PBE0 gives In₃Ga₅P₂As₆ (P1) a calculated widest gap in the density of states around EF of 1.481 eV and a calculated E_gap (HOMO-LUMO) of 1.481 eV.
PBEsol predicts that a neutral carbon antisite on the aluminum site (CAl) (site 1 of 2) in Hf₄Nb₂Al₃C₃ (C2/c) (calculated in a cell of 24 atoms) has a density of electronic states g(E) within roughly 0.4 eV on either side of the Fermi level of 0.361 states/eV per atom.
OFR2 gives neutral hydrogen in an interstitial position (Hᵢ) in NbTi₂C₃ (P3̄m1) (calculated in a cell of 24 atoms) a density of electronic states g(E) within roughly 0.4 eV on either side of the Fermi level of 0.270 states/eV per atom.
LDA predicts that the (110) surface of CaAuInGa (Cmc21) (4.2 Å film) (remark: doubtful: it includes the strain energy of another functional's geometry) has a γ_surf of 1.21 J m⁻².
HSE06 predicts that Al substituting for Ga in HfZr2Ga2 (P4/mbm) (1 in 12) has a density of electronic states g(E) within roughly 0.4 eV on either side of the Fermi level of 0.823 states/eV per atom.
HSE06 predicts that Sc₃Ge₄ (Cmcm) has a density of electronic states g(E) within roughly 0.4 eV on either side of the Fermi level of 0.273 states/eV per atom.
HSE06 gives the L12-ordered CrPt₃(311) surface (slab thickness = 5.8 Å) a total magnetic moment per atom of 0.84 Bohr magnetons per atom.
r2SCAN gives Sc₄As₃S (Cmmm) a cell volume per atom of 19.8 Å³/atom.
HSE12s gives a neutral scandium vacancy (VSc) (14-fold site) in Sc₆PtSn₂ (P31m) (calculated in a cell of 27 atoms) a density of electronic states g(E) within roughly 0.4 eV on either side of the Fermi level of 0.821 states/eV per atom.
HSE06 predicts that the (100) surface of SrLaAgSe3 (P21/m) (15.3 Å film) has a calculated smallest valence-to-conduction band gap at the same k-point of 2.149 eV.
PBEsol predicts that the ThCl₄(100) surface (I4₁/a) (slab thickness = 12.9 Å) has a γ_surf of 0.15 J m⁻².
HSE06 gives the Ti₅Ru₄Pd(110) surface (P4/mmm) (slab thickness = 8.7 Å) a calculated energy band gap of 0.00 eV.
WC gives Fe₂Al₃ (I4/mmm) (remark: doubtful: it includes the strain energy of another functional's geometry) an enthalpy of formation of -0.32 eV atom⁻¹.
r²SCAN+D3(BJ)-ATM predicts that a neutral molybdenum vacancy (VMo) in HfMoO₄ (Cmmm) (calculated in a cell of 24 atoms) has a M_tot per cell of 2 μ_B and a maximum local spin moment of 1.194 μ_B.
rVV10 predicts that a neutral tantalum vacancy (VTa) (6-fold site) in Zr₂Ta₄C₅Si (Pm) (calculated in a cell of 24 atoms) has a density of electronic states g(E) within roughly 0.4 eV on either side of the Fermi level of 0.303 states/eV per atom.
HSE06 gives a neutral scandium interstitial (Scᵢ) in MgSc₂MoO₆ (R3) (40-atom simulation cell, with respect to the elemental phases) (remark: doubtful: it includes the strain energy of another functional's geometry) an E_f of -1.35 eV.
BEEF-vdW predicts that cadmium substituting for indium (CdIn) (site 2 of 2) in KYIn₂Cl₆ (R3) (on 1 of 6 sublattice sites) (remark: doubtful: it includes the strain energy of another functional's geometry) has an energy of substitution of 1.22 eV.
HSE06 predicts that La₆As₂P₃Se (P1̄) has a density of electronic states g(E) within roughly 0.4 eV on either side of the Fermi level of 0.187 states/eV per atom.
PBEsol gives a neutral indium vacancy (VIn) (site 6 of 6) in In₆N₃PAs₂ (Cm) (36-atom simulation cell, with respect to the elemental phases) an E_f of 2.27 eV.
LDA predicts that a neutral oxygen vacancy (VO) (site 3 of 3) in Ba₂LaTi₂O₇ (I4/mmm) (calculated in a cell of 24 atoms) has a density of electronic states g(E) within roughly 0.4 eV on either side of the Fermi level of 0.398 states/eV per atom.
MACE-MPA-0 (machine-learned potential) gives RuRhCoAl₃ (P3m1) a cell volume per atom of 13.0 Å³/atom.
PET-OMat-S (machine-learned potential) predicts that a neutral aluminum antisite on the yttrium site (AlY) (12-fold site) in Y₃Co₂Al₉ (C2/m) (28-atom simulation cell, with respect to the elemental phases) has an E_f of 2.59 eV.
r2SCAN gives CuTe₂Se₂ (C2/c) a density of electronic states g(E) within roughly 0.2 eV on either side of the Fermi level of 0.377 states/eV per atom.
revTPSS predicts that SrYPd₂ (Pm) (remark: doubtful: it includes the strain energy of another functional's geometry) has an enthalpy of mixing ΔH_mix from the Cmcm end members YPd and SrPd of 63.43 meV/atom.